{"compound": "SiO₂ on the (110) surface of Si₀.₇₅Ge₀.₂₅ constrained in plane to the silicon lattice", "system": "Si atom (bonded to 4 O at 1.61 to 1.63 Å; 4.9 Å from the defect's centre; 5.0 Å into the amorphous SiO2 from the interface) at a Si dangling bond (backed by three O) (charge 0; spin moment 1 μB; 4.3 Å into the amorphous SiO2 from the interface) in a stack", "method": "HSE", "remark": "one small model of the interface", "intrinsic-atomic-orbital (IAO) charge of Si (ground state) [e]": 1.84}
{"compound": "second transition state in the aqueous cleavage of the Si-O bond of Si(OH)3-OGe(OH)3 (a cluster model of SiGe's oxide) by water", "system": "3 further explicit waters, in pure water, associative path; at this point: 2 H transfers", "method": "B3LYP-D4/C-PCM", "Si-O distance (bond to the leaving group) [Å]": 1.691, "magnitude of the imaginary frequency [cm-1]": 590}
{"compound": "the intermediate in the aqueous cleavage of the Si-B bond of Si(OH)3-BH3⁻ (a cluster model of boron-doped silicon) by HF2⁻", "system": "3 further explicit waters, etchant at 1 mol/L, direct path with no adduct; at this point: with the bond whole", "method": "ωB97M-V/SMD//B3LYP-D4", "remark": "continuum solvation is poor at so high a charge", "Si-B Wiberg bond order (bond to the leaving group)": 0.25, "intrinsic atomic orbital charge on the central Si [e]": 1.87, "intrinsic atomic orbital charge on the leaving B [e]": -0.38}
{"compound": "gas-phase dissociative electron attachment e⁻ + SnMe(NH2) → SnMe⁻ + NH2", "method": "ωB97M-V//ωB97X-D3(BJ)", "remark": "not checked against measurements", "thermochemical threshold energy at 0 K [eV]": 2.41}
{"compound": "the gas-phase dissociative electron attachment e⁻ + SnMe3(CH2SiMe3) → SnMe3 + CH2SiMe3⁻", "method": "PBE0-D3(BJ)//ωB97X-D3(BJ)", "remark": "not checked against measurements", "thermochemical threshold energy at 0 K [eV]": 2.22}
{"compound": "unimolecular decomposition of SeO₂Br₂(g) to SeO₂Br(g) and Br(g)", "method": "PBE0-D3(BJ)//ωB97X-D3(BJ)", "remark": "not checked against measurements", "bond dissociation energy at 0 K [eV]": 1.49}
{"compound": "C_i in the Mo(110)/a-Al₂O₃/Mo(110) stack with 6.2 excess O per nm²", "system": "interface 1, outermost electrode plane, sheet density 8.9×10¹³ cm⁻²", "method": "GGA-PBEsol", "remark": "one site in one model; not checked against measurements", "formation energy at the electrode's Fermi level (against graphite) [eV]": -0.41}
{"compound": "missing O atom with 2 F atoms added, near the boundary of amorphous Al₂O₃ on amorphous InGaZnO₄", "system": "1.2 Å from interface 1 on the amorphous Al₂O₃ side", "method": "r²SCAN", "remark": "one site in one model; includes a wider rearrangement of the stack; a lower structure may be missing; not checked against measurements", "binding energy (positive if bound) relative to 2 free F atoms (Fermi level at the VBM of amorphous InGaZnO4) [eV]": 5.09, "binding energy (positive if bound) relative to 2 free F atoms (Fermi level at mid-gap of amorphous InGaZnO4) [eV]": 6.60, "binding energy (positive if bound) relative to 2 free F atoms (Fermi level at the CBM of amorphous InGaZnO4) [eV]": 8.11}
{"compound": "hexagonal boron nitride", "system": "B-on-N antisite defect adjacent to H at an interstitial site (B(N)–Hᵢ), at the measured lattice, charge +1, Cs symmetry, atom: the defect's B, with 1 H and 3 B as neighbours", "method": "r²SCAN", "on-site force constant (stiffest axis, with all other atoms held) [eV/Å²]": 42.6, "on-site force constant (middle axis, with all other atoms held) [eV/Å²]": 34.1, "on-site force constant (softest axis, with all other atoms held) [eV/Å²]": 7.12}
{"compound": "a 3-layer stack of MoS2 in AbA BcB CaC stacking", "system": "sites lettered from the bottom, anions in capitals", "method": "DFT-LDA", "remark": "not checked against measurements", "mean electrostatic potential at layer 2's atoms minus layer 1's (from the bottom) [mV]": -68.6, "mean electrostatic potential at layer 3's atoms minus layer 2's (from the bottom) [mV]": -96.6}
{"compound": "tetragonal hafnium silicate", "space_group": "I4₁/amd", "system": "As at an interstitial site (Asᵢ), in the energetically most favorable arrangement on its migration route", "method": "HSE", "remark": "a rival form or path lies close; not checked against measurements", "lowest principal value of the elastic dipole (positive if it expands the crystal) (charge -1, Fermi level at the valence band top) [eV]": 10.2, "middle principal value of the elastic dipole (positive if it expands the crystal) (charge -1, Fermi level at the valence band top) [eV]": 26.4, "highest principal value of the elastic dipole (positive if it expands the crystal) (charge -1, Fermi level at the valence band top) [eV]": 42.7}
{"compound": "cubic indium phosphide", "space_group": "F4̄3m", "system": "H at the P position (H(P)), 1×10²⁰ cm⁻³ neutral defects, hydrogen relaxed off-site into a vacancy–interstitial-like configuration", "method": "PBEsol (partly with r2SCAN force constants) + T-matrix and Boltzmann transport", "remark": "the same calculation in r2SCAN missed its lab check", "mean phonon-defect scattering rate from the mass change alone (0.5 THz) [ns⁻¹]": 0.0039, "mean phonon-defect scattering rate from the mass change alone (1 THz) [ns⁻¹]": 0.078, "mean phonon-defect scattering rate from the mass change alone (1.5 THz) [ns⁻¹]": 0.73, "mean phonon-defect scattering rate from the mass change alone (2 THz) [ns⁻¹]": 3.3, "mean phonon-defect scattering rate from the mass change alone (3 THz) [ns⁻¹]": 0.54}
{"compound": "monoclinic HfO₂(001) sandwiched between TaN(001) electrodes", "system": "O atom (bonded to 2 Hf at 1.98 to 2.19 Å and 1 Ta at 2.09 Å; 3.0 Å from the defect's centre; 2.0 Å into the monoclinic HfO2(001) from the electrode's outer plane) at O on N's site (in the electrode's outer plane) in a stack", "method": "LAK ΔSCF on r2SCAN geometries", "remark": "atoms' shifts narrowly missed their lab check; one small model of the interface; the stack has a lower, rebuilt form; the oxide's binding energies are probably too high", "core-level O 1s binding energy (from the Fermi level, calibrated to one measured line) [eV]": 531.48}
{"compound": "HBr/Ru(0001), clean surface", "system": "molecularly adsorbed at 0.99 per nm²", "method": "rev-vdW-DF2", "remark": "at best metastable, as a reacted form is lower in r2SCAN+rVV10", "shortest bond from adsorbate Br to surface Ru [Å]": 2.63}
{"compound": "antipolar Pbca phase of HfO₂ with Al and Nb substituted on 6.25% and 6.25% of the cation sites, respectively", "system": "relaxed lattice parameters and positions (zero stress), one Hf₂₈Al₂Nb₂O₆₄ SQS, no configurational averaging", "method": "r2SCAN+rVV10", "volume per cation site [Å³]": 32.33}
{"compound": "amorphous organosilicate dielectric (SiCOH) containing one -CH3 group per silicon atom (simulated as Si₂₂C₂₂O₃₃H₆₆)", "system": "one HCl molecule, energetically preferred site in one glass model, centered 1.41 Å from the nearest atom of the unperturbed network, closest approach H–O at 1.78 Å, guest at rest", "method": "r2SCAN+rVV10", "remark": "the glass is a bond-switching model", "Bader charge of the molecule [e]": -0.02, "bond length in the molecule [Å]": 1.310, "largest displacement of an atom of the glass [Å]": 3.13, "strain energy of the glass [eV]": 0.08}
{"compound": "H2 adsorbed on amorphous Al2O3 with 7.2 F per nm²", "system": "coverage 0.90 per nm², intact", "method": "rev-vdW-DF2//r2SCAN+rVV10", "remark": "not checked against measurements; one small patch, and a learned potential made the glass; the surface is metastable, as it has a lower form", "adsorption energy (negative if bound) [eV]": -0.14}
{"compound": "gaseous GaCl2(AsH3)⁺", "system": "singlet, cation of: (arsine)dichlorogallium", "method": "ωB97X-D3(BJ)", "Ga-Cl distance (center to ligand) [Å]": 2.074, "Ga-As distance [Å]": 2.467, "smallest As-Ga-Cl angle [degrees]": 112, "largest As-Ga-Cl angle [degrees]": 113, "Cl-Ga-Cl angle [degrees]": 136}
{"compound": "the gas-phase dissociation Co(NH2)(chd) → Co(chd) + NH2", "system": "chd: 1,3-cyclohexadiene", "method": "PBE0-D3(BJ)//ωB97X-D3(BJ)", "remark": "not checked against measurements; a ground state's spin is unsure", "bond dissociation energy at 0 K [eV]": 3.42}
{"compound": "elementary step Al(Me-amd)(CH₃)* → Al(CH₃)* + Me-amd* on the Al/Co-terminated CoAl (110) facet", "system": "Me-amd: N,N'-dimethylacetamidinate", "method": "harmonic transition-state theory on r2SCAN+rVV10//rev-vdW-DF2", "remark": "the same calculation in rev-vdW-DF2 missed its lab check on barriers; the slab's lower magnetic state isn't used", "log10 of the forward rate constant in s⁻¹ (200 °C)": 9.9, "log10 of the forward rate constant in s⁻¹ (300 °C)": 10.1, "log10 of the forward rate constant in s⁻¹ (400 °C)": 10.3, "log10 of the backward rate constant in s⁻¹ (300 °C, per site at unit coverages)": 7.3}
{"compound": "(0001)-oriented α-quartz (SiO₂) with 9.7 × 10¹⁴ geminal surface hydroxyls per cm²", "system": "etch step (*O)2SiF(OH) + HCl(g) → (*O)2SiClF + H2O(g) (HCl replacing OH), supercell cross-section 1.44 nm²", "method": "HSE06-D3(BJ)//r2SCAN+rVV10", "theoretical gap of the thin slab with its surface states (before the step) [eV]": 7.45, "highest occupied level of the slab (before the step, relative to vacuum) [eV]": -9.12, "lowest unoccupied level of the slab (before the step, relative to vacuum) [eV]": -1.67, "theoretical gap of the thin slab with its surface states (after the step, with any gaseous product gone) [eV]": 7.42, "highest occupied level of the slab (after the step, with any gaseous product gone, relative to vacuum) [eV]": -9.12, "lowest unoccupied level of the slab (after the step, with any gaseous product gone, relative to vacuum) [eV]": -1.70}
{"compound": "hexagonal tantalum nitride", "space_group": "P6̄m2", "system": "bound O–vacancy pair, with the vacancy on the N site,, O neighboring 6 Ta and 8 N, vacancy creation included, reference states: O₂(g) for added O, elemental nitrogen for removed N", "method": "r2SCAN+rVV10 on rescaled r2SCAN geometries", "remark": "not checked against measurements", "solution energy (without zero-point energy) [eV]": -0.67, "solution energy (with zero-point energy from r2SCAN) [eV]": -0.64}
{"compound": "HCN(ad) → CN(ad) + H(ad) on Al/Ni-terminated NiAl(110) precovered with Al(CH₃) at 7.5 × 10¹⁴ cm⁻²", "system": "cell cross-section 0.94 nm^2", "method": "rev-vdW-DF2", "remark": "the barrier may be too high, as the path starts above the reactants' lowest state; the saddle has no imaginary mode on a rigid slab; the layer rearranges into a higher form than its reference, and a lower one may exist", "C-H distance in the transition state (breaking bond) [Å]": 1.30, "net Bader charge on the adsorbate in the transition state [e]": -0.67, "zero-point correction to the forward barrier [eV]": -0.13}
{"compound": "low-density amorphous InGaZnO₄ (5.24 g/cm³)", "system": "Ga atom (neighbours O at 1.82, 1.85 and 1.89 Å; nearest metal Zn at 2.71 Å; 1.74 Å from the defect) with the most spin in its sphere at an O vacancy (charge +1; the missing O was bonded to 1 In, 1 Ga and 1 Zn; nearest metals Ga at 1.7 Å, In at 2.2 Å, Zn at 3.0 Å, Zn at 3.4 Å and Zn at 3.8 Å)", "method": "r²SCAN", "remark": "a learned potential made the glass; this form is never the stable one in HSE06", "net s spin on the atom (in its PAW sphere) [electrons]": 0.092, "net p spin on the atom (in its PAW sphere) [electrons]": 0.112, "net d spin on the atom (in its PAW sphere) [electrons]": 0.003}